Q: What does RPBE//r2SCAN+rVV10 give for the reaction Sn(acac)4* → Sn vacancy + Sn(acac)4(g) at a top Sn atom (originally bonded to 5 O and 1 F) on fluorinated rutile SnO2(110), with 9.3 F per nm² (1.29 nm² cell) (remark: not checked against measurements; a state may be metastable; crowded by its periodic images; sensitive to the slab's thickness)?
A: The desorption energy of the etch product is 0.71 eV.

Task: estimate the HSE06-D3(BJ)//r2SCAN+rVV10 result for the reaction Al(CH3)2* + F* → AlF(CH3)2(g) at the added Al atom (originally bonded to 5 F) on α-AlF3(01-12) with one added AlF3 unit (1.92 nm² cell) (remark: not checked against measurements).
Answer: desorption energy of the etch product 2.77 eV